DFT results

Formula; Method; Result
cubic KMgF3(100)/cubic Si(100) interface, fit 2; r2SCAN+rVV10; "W_sep 0.342 J/m²; shortest interfacial contact distance 1.74 Å; interface dipole potential -0.616 eV"
Mo(110)/monolayer MoSSe (S side down) contact; r2SCAN+rVV10; "energy per unit area to separate the interface into unrelaxed slabs 1.99 J/m²; interfacial separation d_int 2.21 Å; work function Φ of the contact 4.67 eV; change in vacuum level upon adsorption of the 2D material -0.425 eV"